Simulation summary

1. FePd<sub>2</sub>Pt<sub>8</sub> [C2/m]: r2SCAN total magnetic moment per atom 0.6 μB per atom
2. Na<sub>2</sub>SrEuF<sub>8</sub> [I-4m2]: r2SCAN total magnetic moment per atom 0.4 μB per atom
3. Ti<sub>3</sub>Ni<sub>2</sub>Ru [P4/mmm]: r2SCAN total magnetic moment per atom 0.0 μB per atom
4. KMoO(P<sub>2</sub>O<sub>7</sub>) [P2<sub>1</sub>/c]: r2SCAN+U total magnetic moment per atom 0.0 μB per atom
5. RuPd3Pt4 [I4/mmm]: r2SCAN total magnetic moment per atom 0.0 μB per atom
6. WCo7 [P-6m2]: r2SCAN total magnetic moment per atom 1.1 μB per atom
7. FeNi<sub>9</sub>Ga<sub>2</sub> [P4/mmm]: r2SCAN total magnetic moment per atom 0.6 μB per atom
8. Sr<sub>2</sub>RhTeO<sub>6</sub> [C2/m]: r2SCAN total magnetic moment per atom 0.0 μB per atom
9. CoInF<sub>5</sub> [C2/c]: r2SCAN+U total magnetic moment per atom 0.0 μB per atom
10. Cu<sub>3</sub>VO<sub>6</sub> [Cmc2<sub>1</sub>]: r2SCAN total magnetic moment per atom 0.0 μB per atom
11. BaMnN<sub>2</sub> [Cmce]: r2SCAN total magnetic moment per atom 0.0 μB per atom
12. La<sub>5</sub>Co<sub>2</sub>Au<sub>2</sub> [P-1]: r2SCAN total magnetic moment per atom 0.0 μB per atom
13. Rb<sub>2</sub>CaNiCl<sub>6</sub> [R-3m]: r2SCAN+U+rVV10 total magnetic moment per atom 0.0 μB per atom
14. VCoB [P-62m]: r2SCAN total magnetic moment per atom 0.5 μB per atom
15. CaOs2O6 [P-31m]: r2SCAN total magnetic moment per atom 0.0 μB per atom
16. SrFe<sub>2</sub>F<sub>6</sub> [C2/m]: r2SCAN+U total magnetic moment per atom 0.9 μB per atom